DFT results

Calculations on Pt at the Σ19 (116)[1$\bar{1}$0] symmetric tilt grain boundary in bcc Mo (substituting for Mo 1.6 Å from the boundary plane, one solute atom per 0.61 nm²) with r²SCAN (remark: this method missed its lab check) yield an energy change on moving the solute from a substitutional site in bulk Mo to the segregation site of -1.06 eV.
Calculations on the Ru$_{i}$ defect in 4H-SiC (net spin 0 μB at charge 0 and 1 μB at charge -1) with r²SCAN + one-dimensional multiphonon theory with HSE06 coupling (remark: one charge is never the lowest (negative U); from an extrapolated curve; such values missed their lab check badly, and real capture can be far faster) yield a direct multiphonon electron capture cross-section at 300 K, charge state 0 of 2.6e-15 cm².
With optB88-vdW//rev-vdW-DF2, we obtain for the reaction RhCl(CO)2* → RhCl(CO)* + CO* on Rh(111) precovered with 6.0 CH3 per nm² (1.01 nm² cell) (remark: the same calculation in rev-vdW-DF2 missed its lab check on clean surfaces' barriers; the barrier may be too high, as the path starts above the reactants' lowest state; the layer rearranges into a higher form than its reference, and a lower one may exist; the search may have missed a lower arrangement of the layer; any barrier to entering the layer is left out) an apparent activation energy relative to the gas-phase reactant of -2.84 eV.
Calculations on one impact of a neutral 50 eV Ar atom on bare Cu(111) (incident at 55° from the normal, on a line that passes 1.26 Å from Cu at the top and 0.38 Å from Cu at the top, slab at 0 K, at the moment of the greatest force on the projectile) with r²SCAN (remark: not checked against measurements; one trajectory, not a mean) yield a potential energy relative to the slab at rest and the projectile at infinity of 13.04 eV.